Crystal	Symmetry	Case	Functional	Result
LiBeP	P-6m2	-	LDA+SOC	density of states within about 0.2 eV of the Fermi level 0.181 states/eV per atom; mean Fermi velocity 12.02 10⁵ m/s
Sc₂Pd₂CuAu	Amm2, orthorhombic	cell parameters taken from Sc₂Pd₂AgAu	WC	density of states within about 0.2 eV of the Fermi level 0.608 states/eV per atom
Zr₃TaN	Pm3̄m, cubic	-	r²SCAN+SOC	density of states within about 0.2 eV of the Fermi level 0.606 states/eV per atom
CdTe	P6₃/mmc, hexagonal	-	DFT-r2SCAN	density of states within about 0.2 eV of the Fermi level 0.212 states/eV per atom; mean Fermi velocity 3.880 10⁵ m/s
Ag₅In	P6̄2m, hexagonal	-	AM05	density of states within about 0.2 eV of the Fermi level 0.275 states/eV per atom
GaCu3	Pm-3m	-	DFT-r2SCAN	density of states within about 0.2 eV of the Fermi level 0.277 states/eV per atom; mean Fermi velocity 11.39 10⁵ m/s
SnCSi	P3m1, trigonal	-	MS2	density of states within about 0.2 eV of the Fermi level 0.306 states/eV per atom
Pt₄Sb	I4/m, tetragonal	-	DFT-r2SCAN	density of states within about 0.2 eV of the Fermi level 0.756 states/eV per atom
CaMg₂Cu₄	I4/mmm, tetragonal	-	r²SCAN-L	density of states within about 0.2 eV of the Fermi level 0.345 states/eV per atom
MnGaSi	I4/mmm, tetragonal	-	HISS	density of states within about 0.2 eV of the Fermi level 0.164 states/eV per atom; shear modulus (Hill average) 101.8 GPa; Young's modulus (Hill average) 253.5 GPa; elastic constant C11 316.4 GPa; elastic constant C12 103.8 GPa; elastic constant C13 77.30 GPa
ε-Ti₂N	P4₂/mnm, tetragonal	-	SCAN	density of states within about 0.2 eV of the Fermi level 0.461 states/eV per atom
Ti₅Mo₃	Pmm2, orthorhombic	-	DFT-r2SCAN	density of states within about 0.2 eV of the Fermi level 1.390 states/eV per atom